DFT results

- non-crystalline LaAlO₃, one Kr atom, at one cell's bottleneck, in a ring of 2 Al, 2 La and 4 O atoms, centred 2.11 Å from the nearest atom of the undisturbed glass, closest contact Kr to O 2.54 Å: r2SCAN on r2SCAN+rVV10 geometries (remark: not checked against measurements; a learned potential made the glass; bonds of the glass change; a lower path may be missing; the energy may include a settling of the glass) barrier to diffusion (highest point of the easiest path through the glass, relative to the lowest site) 2.97 eV
- amorphous SiOₓ with x = 1.5 (modelled as Si44O66), one N2 molecule, at one cell's bottleneck, in a ring of 7 Si and 7 O atoms, centred 2.27 Å from the nearest atom of the undisturbed glass, closest contact N to O 2.54 Å: r2SCAN on r2SCAN+rVV10 geometries (remark: not checked against measurements; the glass is a bond-switching model; a lower site may be missing; the top is approximate, as no saddle converged) barrier to diffusion (highest point of the easiest path through the glass, relative to the lowest site) 1.25 eV